Computed values

Task: estimate the HSE06 on r2SCAN geometries result for interstitial hafnium atom at a 90° Shockley partial dislocation in cubic Si (space group Fd-3m) (Burgers vector 1/6⟨112⟩, line along ⟨110⟩, glide plane (111), core structure: glide set, with the double-period reconstruction, one defect per 15.4 Å of line) (remark: not checked against measurements).
Answer: equilibrium charge state q at the dislocation core for EF = E_VBM + Eg/2 1 e, most stable charge state in the bulk with the Fermi level at mid-gap 1 e, charge transition level ε(+2/+1) at the dislocation core, relative to the bulk VBM 0.27 eV, charge transition level ε(+1/0) at the dislocation core, relative to the bulk VBM 0.68 eV, (+3/+2) transition level above the bulk valence band maximum for the defect in bulk material 0.07 eV and (+2/+1) transition level above the bulk valence band maximum for the defect in bulk material 0.25 eV

Task: estimate the r2SCAN result for Hf on Ge's site next to P on Ge's site in α-quartz GeO2 (space group P3121) (in its lowest form at each charge) (remark: not checked against measurements).
Answer: lowest eigenvalue of the elastic dipole tensor in charge state +1, with the Fermi level at the VBM (positive for lattice expansion) -1.9 eV, second-largest principal value of the elastic dipole tensor Pij at q = +1 with the Fermi level at the valence band edge (positive sign for expansion) 2.6 eV and elastic dipole tensor, max. principal value (q = +1, EF at VBM, > 0 for expansion) 5.5 eV